formula  symmetry  case  measured  functional  remark  result
4H-silicon carbide  P63mc, no. 186  Sr at the C position, Wyckoff 2a site, 4-fold coordinated by Si, mean neighbour distance 1.89 Å  -  r2SCAN with HSE06 band edges  an unsure finite-size correction; the host's gap may be too narrow  transition level above valence band (+4/+3) 0.60 eV; transition level below conduction band (+4/+3) 2.54 eV
anatase titanium dioxide  I41/amd, no. 141  Ti vacancy defect, lowest-energy configuration for each charge state  -  DD-r2SCAN  a doubtful state; not checked against measurements  transition level above valence band (0/-4) 1.95 eV; pressure coefficient of the transition level's height above the valence band (0/-4) -5 meV/GPa; pressure coefficient of the transition level's depth below the conduction band (0/-4) 4 meV/GPa
Cr on Mo's site in free-standing monolayer 2H-MoTe2  -  -  -  dielectric-dependent range-separated hybrid r2SCAN  the defect holds the carrier little better than the perfect sheet does; such values missed their lab check  transition level above valence band (-1/-2) 1.97 eV; transition level below conduction band (-1/-2) -0.07 eV; transition level relative to the vacuum level (-1/-2) -3.43 eV
rutile magnesium fluoride  -  P at the F position  -  HSE06 hybrid DFT  the host's gap may be too narrow  transition level above valence band (+4/+3) 2.96 eV; transition level below conduction band (+4/+3) 6.51 eV; transition level above valence band (+3/+2) 3.52 eV; transition level below conduction band (+3/+2) 5.95 eV; transition level above valence band (+2/+1) 4.85 eV; transition level below conduction band (+2/+1) 4.62 eV
an adatom of C on free-standing monolayer 1T-SnS2  -  -  -  r2SCAN+rVV10  depends on the cell's size; the same atoms are lower as another defect; such values missed their lab check  transition level above valence band (-1/-2) 2.71 eV; transition level below conduction band (-1/-2) -0.76 eV; transition level relative to the vacuum level (-1/-2) -4.40 eV
alpha-quartz silica  P3221, no. 154  N at an interstitial site, lowest-energy configuration for each charge state  -  DD-r2SCAN  not checked against measurements  transition level above valence band (+1/0) 3.78 eV; pressure coefficient of the transition level's height above the valence band (+1/0) 21 meV/GPa; pressure coefficient of the transition level's depth below the conduction band (+1/0) 108 meV/GPa
theta-Al2O3  C2/m  Si on Al's site next to interstitial H, in its lowest form at each charge  -  r2SCAN meta-GGA  the pair may not be bound; not checked against measurements  transition level above valence band (+2/0) 2.72 eV; pressure coefficient of the transition level's height above the valence band (+2/0) 0 meV/GPa; pressure coefficient of the transition level's depth below the conduction band (+2/0) 45 meV/GPa
rock-salt magnesium oxide  -  Pt at an interstitial site  -  r2SCAN with HSE06 band edges  a lower state may be missing; spin-orbit coupling matters here, and is left out; less sure for a partly filled d or f shell; an unsure finite-size correction; the host's gap may be too narrow  transition level above valence band (+2/+1) 2.46 eV; transition level below conduction band (+2/+1) 4.08 eV
wurtzite AlN  P63mc  As on Al's site  -  HSE06 hybrid DFT  the host's gap may be too narrow  transition level above valence band (+2/0) 3.26 eV; transition level below conduction band (+2/0) 2.33 eV; transition level above valence band (0/-2) 4.55 eV; transition level below conduction band (0/-2) 1.04 eV
in-layer Mn interstitial defect in free-standing ML 2H-WS2  -  -  -  r2SCAN+rVV10 with spin–orbit coupling  the same atoms are lower as another defect; such values missed their lab check  transition level above valence band (-1/-2) 2.32 eV; transition level below conduction band (-1/-2) -0.61 eV; transition level relative to the vacuum level (-1/-2) -3.40 eV
InGaZnO4 (IGZO)  P2/m, no. 10  Ga vacancy defect, cation-ordered structure, total magnetic moment 1 μB for q = 0 and 0 μB for q = -1  -  HISS  one charge is never the lowest (negative U); the same atoms are lower as another defect; this method missed its lab check  transition level above valence band (0/-1) 2.43 eV; transition level below conduction band (0/-1) 1.61 eV
rhombohedral lanthanum aluminate  R-3c, no. 167  Pt at an interstitial site  -  G₀W₀@r2SCAN + r2SCAN relaxation energies  a lower state may be missing; spin-orbit coupling matters here, and is left out; less sure for a partly filled d or f shell; r2SCAN misplaces the host's 4f levels; the host's gap may be too narrow; not converged with the cell's size; not checked against measurements  transition level above valence band (+2/0) 3.55 eV
an extra Ru atom in amorphous HfAl2O5  -  mean over cells' lowest sites  -  r2SCAN+rVV10 on r2SCAN geometries  not checked against measurements; a learned potential made the glass  transition level above valence band (+4/+3) 0.57 eV; transition level above valence band (+3/+2) 1.48 eV; transition level above valence band (+2/0) 2.79 eV; transition level above valence band (0/-1) 3.47 eV
ordered Ga0.125Al0.875N  Cm, no. 8  Ni at the Al position, ordered alloy, Wyckoff position 2a, coordinated by 4 N at an average distance of 1.90 Å  -  DD-RSH-CAM  less sure for a partly filled d or f shell; this method missed its lab check  transition level above valence band (+1/0) 0.35 eV; transition level below conduction band (+1/0) 5.63 eV; transition level above valence band (0/-1) 2.20 eV; transition level below conduction band (0/-1) 3.79 eV
bixbyite In2O3  Ia-3  La on In's site, on the 24d site with 6 O neighbours at a mean 2.19 Å  -  HSE06 hybrid DFT  less sure for a partly filled d or f shell; the carriers may be the host's own; a charge may not be stable; the host's gap may be too narrow  transition level above valence band (+2/0) 0.37 eV; transition level below conduction band (+2/0) 2.24 eV
monoclinic HfO2  P21/c  interstitial Au, net spin 1 μB at charge +2 and 0 μB at charge +1  -  HSE06 hybrid DFT  one charge is never the lowest (negative U)  transition level above valence band (+2/+1) 2.10 eV; transition level below conduction band (+2/+1) 3.62 eV
β-silicon nitride  P63/m, no. 176  P at the N position, 6h site, CN = 3 (Si), d_avg = 1.74 Å  -  HSE06 hybrid DFT  the host's gap may be too narrow  transition level above valence band (+1/0) 0.84 eV; transition level below conduction band (+1/0) 4.93 eV; transition level above valence band (0/-2) 5.00 eV; transition level below conduction band (0/-2) 0.77 eV
chlorine adatom on free-standing single-layer 1T-HfSe2  -  -  -  r2SCAN+rVV10  such values missed their lab check  transition level above valence band (+1/-1) 0.07 eV; transition level below conduction band (+1/-1) 0.88 eV; transition level relative to the vacuum level (+1/-1) -5.83 eV
wurtzite zinc oxide  P63mc, no. 186  Fe at an interstitial site  -  HSE06 hybrid DFT  a lower state may be missing; less sure for a partly filled d or f shell; the host's gap may be too narrow; this method missed its lab check  transition level above valence band (+3/+2) 0.87 eV; transition level below conduction band (+3/+2) 1.68 eV
monoclinic zirconia  P21/c, no. 14  W at an interstitial site  -  HSE06 hybrid DFT  a lower state may be missing; spin-orbit coupling matters here, and is left out; less sure for a partly filled d or f shell; a charge may not be stable; the host's gap may be too narrow; this method missed its lab check  transition level above valence band (+5/+4) 2.19 eV; transition level below conduction band (+5/+4) 3.08 eV; transition level above valence band (+4/+3) 2.37 eV; transition level below conduction band (+4/+3) 2.90 eV
ordered Hf0.5Zr0.5O2  Cmmm, no. 65  Ta at an interstitial site  -  r2SCAN with HSE06 band edges  a lower state may be missing; spin-orbit coupling matters here, and is left out; less sure for a partly filled d or f shell; the carriers may be the host's own; a charge may not be stable; the host's gap may be too narrow  transition level above valence band (-1/-2) 4.87 eV; transition level below conduction band (-1/-2) 0.43 eV; transition level above valence band (-2/-3) 5.00 eV; transition level below conduction band (-2/-3) 0.30 eV
an adatom of Au on free-standing monolayer 1T-HfS2  -  -  -  r2SCAN+rVV10  a shallow level, mostly set by the cell's size; depends on the cell's size; such values missed their lab check  transition level above valence band (+1/0) 1.38 eV; transition level below conduction band (+1/0) 0.25 eV; transition level relative to the vacuum level (+1/0) -5.33 eV
silicon-I  -  Cl at an interstitial site, spin-polarized, total moment 0 μB at charge state +1 and 1 μB at charge state 0  -  DD-r2SCAN  -  transition level above valence band (+1/0) 1.02 eV; transition level below conduction band (+1/0) 0.12 eV
anosovite-type tantalum(V) nitride  -  Co at an interstitial site  -  G₀W₀@r2SCAN + r2SCAN relaxation energies  a lower state may be missing; less sure for a partly filled d or f shell; a charge may not be stable; not converged with the cell's size; not checked against measurements  transition level above valence band (+4/+3) -0.11 eV; transition level above valence band (+3/+2) 0.41 eV
zinc-blende indium phosphide  F-43m, no. 216  Ga at the P position, spin state with total moment 0 μB for defect charge +4 and 1 μB for defect charge +3, metastable form of the defect at charge +3  -  HSE06 hybrid DFT  it has rearranged away from the named sites; one charge is never the lowest (negative U)  transition level above valence band (+4/+3) 0.36 eV; transition level below conduction band (+4/+3) 0.99 eV
beta-gallium oxide  C2/m, no. 12  Te at the O position, 4-fold Ga-coordinated O site, mean distance 2.01 Å, total magnetic moment 0 μB for q = +6 and 1 μB for q = +5, metastable configuration for q = +5  -  HISS  it has rearranged away from the named sites; the same atoms are lower as another defect; one charge is never the lowest (negative U); an unsure charge correction; this method missed its lab check  transition level above valence band (+6/+5) 2.57 eV; transition level below conduction band (+6/+5) 2.82 eV
Se_P in single-layer phosphorene without substrate  -  -  -  rev-vdW-DF2  such values missed their lab check  transition level above valence band (+1/0) 0.01 eV; transition level below conduction band (+1/0) 0.77 eV; transition level relative to the vacuum level (+1/0) -5.15 eV; transition level above valence band (0/-1) 0.90 eV; transition level below conduction band (0/-1) -0.12 eV; transition level relative to the vacuum level (0/-1) -4.26 eV
a vacancy of Mo in free-standing monolayer MoS2 (2H) under 2% biaxial compression  -  -  -  r2SCAN+rVV10 with spin–orbit coupling  such values missed their lab check  transition level above valence band (-1/-2) 2.05 eV; transition level below conduction band (-1/-2) -0.13 eV; transition level relative to the vacuum level (-1/-2) -3.98 eV
Pt_Se defect in a free-standing 2H-WSe2 monolayer  -  -  -  dielectric-dependent range-separated hybrid r2SCAN  such values missed their lab check  transition level above valence band (0/-1) 2.26 eV; transition level below conduction band (0/-1) 0.31 eV; transition level relative to the vacuum level (0/-1) -3.50 eV
ZnTe (zinc telluride)  F-43m, no. 216  Y at the Zn position  -  G₀W₀@r2SCAN + r2SCAN+rVV10 relaxation energies  the carriers may be the host's own; spin-orbit coupling matters here, and is left out; less sure for a partly filled d or f shell; not converged with the cell's size; not checked against measurements  transition level above valence band (+1/-1) 2.33 eV
wurtzite gallium nitride  P63mc, no. 186  Zn at the Ga position, spin-polarized, total moment 1 μB at charge state 0 and 0 μB at charge state -1  GaN (P63mc): defect level above the valence band = 0.65 eV (for Zn, acceptor, one of several Zn levels), defect level above the valence band = 0.37 eV (for Zn, acceptor, one of five Zn levels)  HSE06 hybrid DFT  -  transition level above valence band (0/-1) 0.34 eV; transition level below conduction band (0/-1) 2.87 eV
single interstitial Cu atom in a-Al3O3N  -  mean over the most stable site of each cell  -  DD-PBE0 on r2SCAN geometries  not checked against measurements; a learned potential made the glass; a charge between them is left out, as it didn't stay on the guest  transition level above valence band (+1/-1) 4.52 eV